Computed values

Calculations on a Zn atom (bonded to 5 O; to 4 O without the defect; 3.31 Å from the defect) at an O vacancy with one H 3.2 Å away (charge -1; as H on metal; the missing O was bonded to 1 In, 1 Ga and 2 Zn; the metals nearest to the vacant site are Ga at 1.5 Å, In at 1.9 Å, Zn at 2.2 Å, In at 3.0 Å and In at 3.6 Å) in a-In–Ga–Zn–O with cation ratio In:Ga:Zn = 2:1:2 with LAK on r2SCAN geometries (remark: such values missed their lab check; a learned potential made the glass; metals trap two of the electrons, and in HSE06 such forms are almost never as stable as charge +1; the sign means little, as η is near 1) yield a C_Q(⁶⁷Zn) of -5.9 MHz.
With HSE06 on r2SCAN geometries, we obtain for an In atom (bonded to 5 O; to 6 O without the defect; 2.48 Å from the defect) at an O vacancy holding two H (charge 0; as two H on metals; the missing O was bonded to 3 In and 1 Zn; nearest metals In at 2.0 Å, Zn at 2.3 Å, In at 2.5 Å, In at 2.5 Å and Zn at 2.6 Å) in a-In–Ga–Zn–O with cation ratio In:Ga:Zn = 2:1:3 (remark: such values missed their lab check, which had only other elements; a learned potential made the glass) a C_Q (e²qQ/h) of ¹¹⁵In of 221 MHz.